Simulation summary

According to r2SCAN meta-GGA, AuCu2GeTe4 (I-42m) (biaxially strained by +2% in the (001) plane) has a cell volume per atom of 28 Å^3/atom.
At the LC-ωPBE level, cubic Cu3N shows a calculated VBM–CBM gap of 4.9 eV. When Cu3N (Pm-3m) is measured, the optical gap is 1.92 eV (anti-ReO3, UV-vis absorption).
According to GFN1-xTB (tight binding), Ga6NP5 (P3m1) (biaxially strained by -1% in the (0001) plane) has a strain energy of 2.085 meV/atom and a mean in-plane normal stress in the tension-positive convention of -1.624 GPa.
According to PBEsol+U+SOC, RbFeO6I (P312) (P = 5 GPa) has a largest atomic spin magnetic moment of 3.139 μ_B and a largest single-atom μ_orb (magnitude) of 0.021 μ_B.
At the DFT (PBEsol) level, Cd4Mg2SeTe5 (Cm) (constrained to the Hg4Mg2SeTe5 lattice) shows a hole eff. mass (directional harmonic avg.) of 0.222 mₑ.
At the vdW-DF level, Ti3CrAl2C2 (P3m1) shows a calculated VBM–CBM gap of 0.0 eV.
At the HISS level, CuNiO2 (Pmmm) (uniaxially strained by -1% along [010]) shows a calculated VBM–CBM gap of 0.0 eV. When CuNiO2 (phase not stated) is measured, the band gap is 2.4 eV (sol-gel film, grain size 115 nm).
According to DFT (PBEsol), Hf4VCN4 (I4mm) has a magnetic moment of 0.1 Bohr magnetons per atom.
At the DFT (PBEsol) level, Mo4Pt5Pd (P4/mmm) shows an elastic stiffness coefficient c33 of 442.4 GPa, an elastic stiffness coefficient c44 of 159.7 GPa, a Poisson's ratio ν_H in the Hill approximation of 0.288, a speed of sound (longitudinal, polycrystalline) of 5.378 km/s, a transverse wave speed c_T in a polycrystalline solid of 2.934 km/s and an elastic Debye temperature θ_D of 396.1 K.
At the r2SCAN meta-GGA level, CrNi6Sb (P4/mmm) (uniaxially strained by -1.6% along [110]) shows an electronic density of states near the Fermi level (within about 0.2 eV) of 0.872 states/eV per atom, a spin polarization ratio near the Fermi energy of 36.80 % and a largest atomic spin magnetic moment of 2.570 μ_B.
According to HSE06 hybrid DFT, KCO2H (Cmcm) (biaxially strained by -1% in the (100) plane) has an onset of the high-absorption region (α ≥ 10/μm) of 7.319 eV, a reflectance R at λ = 589 nm of 3.817 %, a refractive index at 589 nm of 1.486, a k (589 nm) of 0.000, a refractive index at 193 nm of 1.677 and a k (193 nm) of 0.002.
At the r2SCAN meta-GGA level, Al4C2SSe (I-4) shows an elastic Debye temperature θ_D of 624.5 K.